Formula  Symmetry  System  Theory  Polaron stabilization energy [eV]  Depth of the level below the bottom of the conduction band [eV]  Strain energy of the distorted lattice [eV]  Hopping energy barrier E_hop [eV]
In₂MoO₄(TeO₃)₂  P2₁/c  electron self-trapping  r2SCAN+rVV10  0.64  1.56  0.92  0.27